Crystal & Symmetry & Case & Functional & Remark & Result \\
\hline
monoclinic fergusonite LuNbO4 & - & - & r²SCAN & - & computed energy gap 4.09 eV \\
In4TiSe2S6 & R3m & - & r2SCAN+rVV10 & - & compression modulus 54 GPa \\
CsY3Zr5N9 & P3m1 & - & r2SCAN+rVV10 & - & average volume per atom 13.9 Å³/atom \\
La2MgSiN4 & P2_1/m & - & r2SCAN+rVV10 & - & shear modulus 66 GPa; modulus of elasticity 171 GPa \\
Ti3NiSi3 & C2/m & (113) surface, no spin & r²SCAN & - & surface energy 1.98 J/m2 \\
BaYCuTe3 & Cmcm & - & r2SCAN+rVV10 & - & ΔE_f -1.48 eV atom⁻¹ \\
Sc2Hf4GeSe12 & C2/m & - & r²SCAN & - & average volume per atom 25.9 Å³/atom \\
Zn2InTaN4 & I-42m & - & r2SCAN+rVV10 & - & shear modulus 62 GPa; modulus of elasticity 165 GPa \\
CsLiNi12Sb2O18 & C2/m & - & r2SCAN+U & - & area-weighted mean surface energy from the Wulff construction 0.65 J/m2; fraction of the Wulff shape covered by the predominant {hkl} family 64 %; flatness of the Wulff construction 3.34; elongation of the Wulff shape 1.09; Wadell sphericity of the Wulff polyhedron 0.69; ΔE_f (5 nm particle) -1.311 eV atom⁻¹ \\
Sr2LaN2Cl (01-11) & P-3m1 & - & r²SCAN & - & surface energy 0.64 J/m2 \\
Be2Al5Si2As9 & C222_1 & - & HSE06 & - & average volume per atom 21.1 Å³/atom \\
Mn7Si2B6 & I-4m2 & - & r²SCAN & - & ΔE_f -0.39 eV atom⁻¹ \\
CaPt8 & P-3m1 & - & a learned potential, on a structure that the potential relaxed and DFT didn't & - & MLIP-relaxed volume (no DFT relaxation) 15.55 Å³/atom; E_f (MLIP energy and geometry, not DFT-relaxed) -0.225 eV atom⁻¹; MLP-predicted formation energy with respect to competing phases for a structure relaxed by the MLP only, without DFT 77 meV per atom \\
Sb15IF48 & Cm & - & optB86b-vdW & - & average volume per atom 16.3 Å³/atom \\
TlCu6Pd25S14 & Cm & (001) surface & r²SCAN & on the Pd side of (001), with the saddle 0.35 eV below the gas & energy barrier for dissociating gaseous H2 on the surface (r²SCAN) 0 eV \\
VTcSi4 (11-22) & P6_422 & - & r²SCAN & - & surface energy 1.97 J/m2 \\